Calculated properties

single Ti atom adsorbed on a suspended 2H-MoS2 monolayer by hybrid DFT (HSE06) (remark: not checked against measurements) -> binding energy of the free neutral atom to the sheet (positive if bound) 2.32 eV
single Cu atom adsorbed on a suspended 2H-MoTe2 monolayer by r2SCAN+rVV10 (remark: the same atoms are lower as another defect; not checked against measurements) -> binding energy of the free neutral atom to the sheet (positive if bound) 1.77 eV